Simulation summary

ZrRuCoGa (F-43m), neutral Zr-on-Ga antisite, 32-atom cell / LDA / N(E) within ~0.4 eV of E_F 0.416 states/eV per atom
Nd-Ga compound NdGa6 (P4/nbm, #125) / r²SCAN / N(E) within ~0.4 eV of E_F 1.473 states/eV per atom / spin polarisation near the Fermi level 82.56 % / largest atomic spin magnetic moment 3.072 Bohr magnetons
Ba4BiP (P4/mmm), neutral Bi-on-Ba antisite, 24-atom cell / HISS / N(E) within ~0.4 eV of E_F 0.408 states/eV per atom
Mg2Zn3Al (R-3m), neutral Mg vacancy, 24-atom cell / r²SCAN / N(E) within ~0.4 eV of E_F 0.298 states/eV per atom
V4AuAlC2 (vanadium gold aluminum carbide) (P-6m2, #187) / r²SCAN / N(E) within ~0.4 eV of E_F 0.557 states/eV per atom
Ti6BSb2 (P-62m, #189), Mo-on-Ti substitution (14-fold site), 1 in 18 / r2SCAN+D3(BJ)-ATM+SOC / N(E) within ~0.4 eV of E_F 0.731 states/eV per atom
V2Ir3Zn (P4/mmm), Cu substituting for Zn, 1 in 4 / GGA-PBEsol / N(E) within ~0.4 eV of E_F 0.875 states/eV per atom
HfNbCoSi2 (C2/m), Ge substituting for Si (next to 3 Co, 4 Hf, 1 Nb and 1 Si), 1 in 12 / HSE12s / N(E) within ~0.4 eV of E_F 0.364 states/eV per atom
Mg-Sc-Ga compound MgScGa6 (P4/mmm, #123), Ge-on-Ga substitution (site 1 of 2), 1 in 24 / HSE03 / N(E) within ~0.4 eV of E_F 0.353 states/eV per atom
Ni-Ag-In compound NiAg8In5 (Pm, #6), neutral In vacancy (site 5 of 5), 28-atom cell / BEEF-vdW / N(E) within ~0.4 eV of E_F 0.365 states/eV per atom
La-Au-Ga compound LaAuGa6 (P4/mmm, #123) / LAK / N(E) within ~0.4 eV of E_F 0.250 states/eV per atom
Y2SnN (yttrium tin nitride) (P6_3/mmc, #194), O-on-N substitution, 1 in 8 / HSE / N(E) within ~0.4 eV of E_F 0.300 states/eV per atom